Simulation summary

monoclinic (P21/c) ZrO2 with Sr on 3.12% of the cation sites and Nb on 6.25% of the cation sites, stress-free, one quasi-random Zr29Nb2SrO64 cell by r²SCAN+rVV10 → ECN(O) 3.4, average bond distance of O to its bonded neighbors 2.137 Å
wurtzite cadmium selenide (P6<sub>3</sub>mc, No. 186), vanadium at the Cd position by r²SCAN+rVV10 with HSE06 band edges (remark: such peaks were too low in GaN; this method missed its lab check on levels) → photoluminescence peak energy for radiative recombination of a valence-band hole with the defect in charge state 0 1.14 eV
cluster of 2 indium atoms on the bare (001) face of C54 TiSi<sub>2</sub>, non-reacted adsorption configuration by r²SCAN+rVV10 (remark: this method missed its lab check; rests on an intact structure that is metastable against reacting with the surface; the thin slab distorts; the surface is metastable, as it has a lower form) → energy of the non-flat (heaped or upright) geometry referenced to the flat-lying geometry 1.84 eV
free-standing HfO<sub>2</sub> slab (parent phase: polar orthorhombic Pca21, orientation: (111), cation layers: 6), P along c, adsorption of 1 OH⁻ on the P+ surface and 1 H⁺ on the P− surface per 45 Å² by r²SCAN+rVV10 (remark: not checked against measurements) → Δd_1,2/d<sub>bulk</sub> (cation layers counted from the positive-polarization face) 0.4 %, Δd_2,3/d<sub>bulk</sub> (cation layers counted from the positive-polarization face) -0.2 %, Δd_3,4/d<sub>bulk</sub> (cation layers counted from the positive-polarization face) 0.0 %, Δd_4,5/d<sub>bulk</sub> (cation layers counted from the positive-polarization face) 0.2 %, Δd_5,6/d<sub>bulk</sub> (cation layers counted from the positive-polarization face) -0.4 %
AlN (P63mc), recoiling Al atom, wurtzite structure, bonded to 4 N, 192-atom cell at 0 K, kicked along [-0.73 1 -0.27 -0.28], 43° from pointing at a bonded neighbour, on a line that passes 1.0 Å from the N atom 3.5 Å ahead, one trajectory after a recoil of 88.7 eV by r²SCAN molecular dynamics → PE at 36.65 fs, referenced to the perfect lattice 48.47 eV, PE at 54.96 fs, referenced to the perfect lattice 61.71 eV, PE at 80.21 fs, referenced to the perfect lattice 60.56 eV, PE at 120.4 fs, referenced to the perfect lattice 47.92 eV, PE at 181.3 fs, referenced to the perfect lattice 43.10 eV, PE at 270.39 fs, referenced to the perfect lattice 31.04 eV
pentatungsten trisilicide (I4/mcm, No. 140), W<sub>5</sub>Si<sub>3</sub>-type phase, stretched in the [100] direction under uniaxial stress conditions by DFT (r2SCAN) → tensile stress (true) at 1% extension 3.82 GPa, tensile stress (true) at 2.5% extension 8.89 GPa, tensile stress (true) at 5% extension 15.5 GPa, tensile stress (true) at 7.5% extension 20.0 GPa, tensile stress (true) at 10% extension 22.4 GPa, tensile stress (true) at 12.5% extension 23.5 GPa
bilayer of α-In2Se3-type In2S3 (fourfold side down) on α-In2Se3-type In2S3 (fourfold side up) midway between AcBbA BcCaB and AcBbA CaAbC stacking, -4% equibiaxial strain, bottom-up stacking notation, uppercase anions by rev-vdW-DF2 (remark: not checked against measurements; a layer's own planes slip at some shifts, so it may keep its form only by symmetry) → ΔE relative to AcBbA BcCaB stacking 15.12 meV per unit cell, vertical distance between the nearest atomic planes of adjacent layers 3.121 Å
amorphous multicomponent oxide with In, Ga and Zn cations in a mole ratio of 2:3:1, O atom (bonded to 2 In and 1 Ga; 2.49 Å from the defect) at an O vacancy (charge +2; the missing O was bonded to 1 In, 2 Ga and 1 Zn; nearest metals Zn at 2.2 Å, Ga at 2.3 Å, Ga at 2.3 Å, In at 2.5 Å and Ga at 3.3 Å) by DFT (r2SCAN) (remark: such values missed their lab check; a learned potential made the glass; includes a lasting rearrangement of the glass) → electric quadrupole coupling constant C_Q of the O-17 nucleus 4.72 MHz, electric field gradient asymmetry parameter 0.31
SiCl2N(C(CH3)(NCH(CH3)2))(CH(CH3)2) adsorbed on Ni/Si-terminated NiSi(010) (axes b < a < c) by r²SCAN+rVV10//rev-vdW-DF2 (remark: the same calculation in rev-vdW-DF2 missed its lab check) → formation energy relative to CH<sub>4</sub>(g), NH<sub>3</sub>(g), SiH<sub>4</sub>(g), HCl(g) and H<sub>2</sub>(g) 2.86 eV
an extra Ag atom in amorphous SiO2 of ordinary density, built by bond switching, Fermi level at mid-gap by DD-PBE0 on r²SCAN geometries (remark: not checked against measurements; the glass is a bond-switching model) → q of the most stable charge state 1 e
calcium fluoride (Fm-3m, No. 225), O–Y complex (O<sub>F</sub>–Y<sub>Ca</sub>), charge 0, atom: Ca with 1 O at 2.30 Å and 7 F at 2.36 to 2.43 Å, 2.3 Å from the defect by DFT (r2SCAN) → ground-state Bader charge of Ca 1.67 e, change in Ca Bader charge relative to the perfect crystal -0.02 e
ZrO<sub>2</sub> in the polar orthorhombic Pca2_1 structure with N substituted on 3.12% and F on 3.12% of the anion sites, stress-free conditions, Zr<sub>32</sub>O<sub>60</sub>N<sub>2</sub>F<sub>2</sub> computational cell, concerted polarization reversal of the whole cell via the tetragonal state by DFT (r2SCAN) (remark: the same calculation in r2SCAN+rVV10 missed its lab check; real films switch at far lower fields) → intrinsic coercive field from the maximum slope of the switching path, forward 11.2 MV/cm, intrinsic coercive field from the maximum slope of the switching path, backward 10.3 MV/cm
amorphous InGaZnO4 (cooled at 3 K/ps), O atom (neighbours Ga at 1.85 Å (which has 4 O), In at 2.06 Å (5 O), In at 2.26 Å (5 O); 3.21 Å from the defect) at an O vacancy (charge 0; the missing O was bonded to 3 In and 1 Zn; nearest metals Zn at 1.7 Å, In at 1.8 Å, In at 2.6 Å, In at 3.1 Å and In at 3.3 Å), 1 eV broadening, energy scale calibrated to ZnO's measured peak by r²SCAN with a full core hole (remark: such values missed their lab check; a learned potential made the glass) → X-ray absorption onset E<sub>onset</sub> at the O K edge (0.25 Mb criterion) 531.22 eV, E<sub>centroid</sub> (O K-edge XAS, 528–548 eV) 538.26 eV, X-ray absorption peak energy E<sub>p</sub> (O K edge, 1st of 2 peaks) 533.6 eV, O K-edge absorption peak energy (2nd of 2 peaks) 536.9 eV
(101)-oriented alpha-cristobalite SiO<sub>2</sub> with 4.9 Q3 Si-OH surface sites per nm², band of the symmetric N-C stretch of CH3 bonded to N (3 modes per cell) at the reacting site after the step Zr-O-H* + Hf(NMe2)4 → Zr-O-Hf(NMe2)3* + HNMe2 (earlier: ZrCl4 binds at O-H and loses Cl as HCl, then H2O replaces the grafted group's Cl with OH, releasing HCl (three times)), cell area 1.6 nm² by r²SCAN+rVV10 (remark: the product may have lower forms) → average bond length for the stretching mode 1.454 Å, longitudinal Cartesian force constant between the bonded atoms 19.8 eV/Å², band composition (share of the assigned motion) 77 %
wz-GaN:Mg,W with 25% Mg and 8.33% W as percentages of all cation sites, stress-free, single Ga<sub>32</sub>Mg<sub>12</sub>W<sub>4</sub>N<sub>48</sub> special quasirandom structure, collective polarization reversal through the hexagonal-BN-like intermediate by DFT-PBEsol (remark: not checked against measurements) → barrier height for polarization switching 239.1 meV per formula unit, energy of the polarization-reversed state with respect to the starting state, for a fixed dopant arrangement 17.6 meV per formula unit, spontaneous polarisation along c, taken as half the switched charge 126.4 μC cm⁻²
tungsten (Pm-3n, No. 223), diffusion of interstitial Ag by RPBE on r²SCAN geometries (remark: not checked against measurements; activation energies built on it missed their lab check) → migration energy for three-dimensional diffusion 0.44 eV
transition state for the gas-phase ligand-exchange reaction SiH<sub>2</sub>ClCH<sub>2</sub>CH<sub>3</sub> + Zn(C<sub>2</sub>H<sub>5</sub>)<sub>2</sub> → SiH<sub>2</sub>(CH<sub>2</sub>CH<sub>3</sub>)<sub>2</sub> + Zn(C<sub>2</sub>H<sub>5</sub>)Cl, on the S = 0 spin surface by ωB97X-D3(BJ) → modulus of the imaginary frequency ω‡ 253 cm-1, Si–Zn distance for the extra bond between the two reactants 2.56 Å, Mayer bond order of the additional Si–Zn bond between the two reactants 0.23, net charge of the first reactant fragment from Hirshfeld population analysis -0.11 e
amorphous indium-gallium oxide (1:1 In:Ga), O atom (bonded to 2 In and 1 Ga; 3.26 Å from the defect) at an O vacancy holding one H (charge +1; as H on metal; the missing O was bonded to 2 In and 1 Ga; nearest metals Ga at 1.7 Å, In at 2.2 Å, In at 2.3 Å, In at 3.6 Å and In at 3.7 Å) by HSE06 on r²SCAN geometries (remark: such values missed their lab check; a learned potential made the glass) → electric quadrupole coupling constant C_Q of the O-17 nucleus 3.84 MHz
amorphous Ga<sub>2</sub>O<sub>3</sub> (a-Ga<sub>2</sub>O<sub>3</sub>), Ga atom (bonded to 5 O; 3.58 Å from the defect) at an O vacancy (charge +2; the missing O was bonded to 3 Ga; nearest metals Ga at 1.9 Å, Ga at 1.9 Å, Ga at 2.0 Å, Ga at 3.1 Å and Ga at 3.2 Å) by DFT (r2SCAN) (remark: not checked against measurements; a learned potential made the glass; without the cell's charged background, about 0.2 eV higher per unit of positive charge; with the core hole its sign may differ) → Ga 1s binding energy shift without final-state effects, relative to the Ga average in the defect-free film -0.14 eV, defect-induced initial-state shift in the Ga 1s binding energy of the same atom 0.06 eV
(10-10) face of beta-Si<sub>3</sub>N<sub>4</sub> carrying 4.5 NH<sub>2</sub> sites and 4.5 NH sites per nm², band of the symmetric N-H stretch of weakly hydrogen-bonded NH2 bonded to Si (one mode per cell) at the reacting site after the step N-H* + Hf(NMe2)4 → N-Hf(NMe2)3* + HNMe2, cell area 1.3 nm² by DFT-PBEsol (remark: not checked against measurements; the product may have lower forms) → infrared intensity per cell for polarization perpendicular to the surface 2.4 km/mol
reaction Ru(cymene)(chd)* + O* → Ru(cymene)* + cyclo[CH(O)CH2CH2CHCHCH]* on Ru(10-11), chd: 1,3-cyclohexadiene, cymene: p-cymene by optB88-vdW//rev-vdW-DF2 (remark: this method puts whole depositions too far uphill) → reaction energy relative to isolated adsorbed species, without coadsorbate interactions -2.40 eV
Al(N(CH3)2)3 adsorbed on Al-terminated RuAl(100) precovered with 2.5 (Cp) per nm², surface cell area 1.61 nm² by RPBE//rev-vdW-DF2 (remark: the same calculation in rev-vdW-DF2 missed its lab check on clean surfaces) → adsorption energy (negative values indicate binding) 2.29 eV, adsorption energy difference from the bare surface (positive if weaker) 3.44 eV
hydroxylated bixbyite-phase Y<sub>2</sub>O<sub>3</sub>(111) with 3.1 × 10¹⁴ bridging OH per cm², band of the bend of OH bonded to three Y (the lower in wavenumber of 2 such; one mode per cell) at the reacting site before the step O-H* + SiMe3(NMe2) → O-SiMe3* + HNMe2, cell area 1.9 nm² by DFT-PBEsol (remark: not checked against measurements) → infrared intensity per cell for polarization perpendicular to the surface 1.8 km/mol
non-crystalline GeSe<sub>2</sub>, one Ne atom, at the migration bottleneck of one glass model, centred 2.06 Å from the nearest atom before gas insertion, tightest contact 2.75 Å from guest Ne to host Se by rev-vdW-DF2 on r²SCAN+rVV10 geometries (remark: not checked against measurements; a learned potential made the glass; the top is approximate, as no saddle converged) → activation energy of permeability (peak of the lowest-barrier path across the glass, gas-phase reference) 0.47 eV, migration barrier from the lowest-energy site to the highest saddle point on the most favorable path through the glass 0.54 eV